Computed values

| Crystal | Case | Functional | Result |
|---|---|---|---|
| gaseous Te(NMe2)2 | name: bis(dimethylamido)tellurium | ωB97X-D3(BJ) | Te–N distance (center to ligand) 1.994 angstrom; ∠N–Te–N 105 deg |
| gaseous Te(NHMe)2 | - | PBE0-D3(BJ) | Te-L bond length (L bound through N) 2.001 angstrom; q_IAO of the central Te 0.61 e; net Bader charge on the Te center 0.92 e |